Calculations on a neutral missing yttrium atom (v_Y) (7-fold site) in Y₃NbO₇ (space group C222₁, orthorhombic) (44-atom cell) with r2SCAN+D3(BJ)-ATM yield a total spin magnetic moment of the cell of 3 Bohr magnetons and a maximum spin magnetic moment on a single atom of 0.818 Bohr magnetons.
Calculations on cobalt substituting for zinc (Co_Zn) in stannite-type Cu₂ZnGeS₄ (1 in 4) with MS0 yield a total spin magnetic moment of the cell of 2.999 Bohr magnetons and a maximum spin magnetic moment on a single atom of 2.403 Bohr magnetons.
Calculations on Ge substituting for As in K3Ag3As2 (space group R-3m) (1 in 8) with PBEsol+D3(BJ) (remark: doubtful: the moment doesn't fit the electron count, so bands are partly filled on this k-mesh) yield a total spin magnetic moment of the cell of 0.763 Bohr magnetons and a maximum spin magnetic moment on a single atom of 0.079 Bohr magnetons.
Calculations on titanium substituting for cadmium (Ti_Cd) in CdGeP₂ chalcopyrite (1 in 8) with TM yield a total spin magnetic moment of the cell of 2 Bohr magnetons and a maximum spin magnetic moment on a single atom of 1.235 Bohr magnetons.
With DFT (r2SCAN), we obtain for vanadium substituting for zinc in spinel ZnGa₂O₄ (space group Fd3̄m, cubic) (1 in 4) (remark: doubtful: the moment doesn't fit the electron count, so bands are partly filled on this k-mesh) a total spin magnetic moment of the cell of 2.708 Bohr magnetons and a maximum spin magnetic moment on a single atom of 2.049 Bohr magnetons.
Calculations on bismuth substituting for barium (Bi_Ba) (10-fold site) in Ba₃SiO₅ (space group I4/mcm, tetragonal) (1 in 12) with DFT-PBEsol yield a total spin magnetic moment of the cell of 1 Bohr magnetons.
Calculations on sulfur substituting for arsenic (S_As) (8-fold site) in CsMg₄As₃ (space group P4/mmm, tetragonal) (1 in 12) with DFT (r2SCAN) (remark: doubtful) yield a total spin magnetic moment of the cell of 0.109 Bohr magnetons and a maximum spin magnetic moment on a single atom of 0.002 Bohr magnetons.
With hybrid DFT (HSE06), we obtain for antimony substituting for selenium (Sb_Se) in MnAgIn₂Se₄ (space group I4̄2m, tetragonal) (1 in 16) a total spin magnetic moment of the cell of 17.79 Bohr magnetons and a maximum spin magnetic moment on a single atom of 4.457 Bohr magnetons.
Calculations on Zn substituting for Ge in post-perovskite MgGeO3 (space group Cmcm) (1 in 6) with optB88-vdW yield a total spin magnetic moment of the cell of 2 Bohr magnetons and a maximum spin magnetic moment on a single atom of 0.310 Bohr magnetons.
Calculations on sodium substituting for magnesium (Na_Mg) (site 2 of 2) in ordered Mg₀.₇₅Cd₀.₂₅O (space group Pmn2₁, orthorhombic) (1 in 12) with r2SCAN+D3(BJ) yield a total spin magnetic moment of the cell of 1 Bohr magnetons and a maximum spin magnetic moment on a single atom of 0.166 Bohr magnetons.
With MS1, we obtain for a Re dopant on a Sn site in Ca2SnO4 (space group Pbam) (substituted fraction x = 1/4) a total spin magnetic moment of the cell of 3 Bohr magnetons and a maximum spin magnetic moment on a single atom of 2.416 Bohr magnetons.
With rMS-RPBEl, we obtain for Ag substituting for Hg (site 2 of 2) in Hg2Mo2O7 (space group P-1) (1 in 8) a total spin magnetic moment of the cell of 1 Bohr magnetons and a maximum spin magnetic moment on a single atom of 0.219 Bohr magnetons.
Calculations on neutral antisite nitrogen on the carbon sublattice (N_C) in NaHCN₂ (space group Pbcm, orthorhombic) (40-atom cell) with SCAN+rVV10 yield a total spin magnetic moment of the cell of 1 Bohr magnetons and a maximum spin magnetic moment on a single atom of 0.393 Bohr magnetons.
Calculations on phosphorus substituting for sulfur (P_S) in FrAg₃S₂ (space group P3̄m1, trigonal) (1 in 12) with r2SCAN+D3(BJ)-ATM yield a total spin magnetic moment of the cell of 0.989 Bohr magnetons and a maximum spin magnetic moment on a single atom of 0.270 Bohr magnetons.
With B3LYP, we obtain for P substituting for S in Sn3S2Se4 (space group P-3m1) (12.5% P) a total spin magnetic moment of the cell of 1 Bohr magnetons and a maximum spin magnetic moment on a single atom of 0.283 Bohr magnetons.
With DFT-PBEsol, we obtain for N substituting for O in CsZn2BO3Cl2 (space group R32) (1 in 12) a total spin magnetic moment of the cell of 1 Bohr magnetons and a maximum spin magnetic moment on a single atom of 0.448 Bohr magnetons.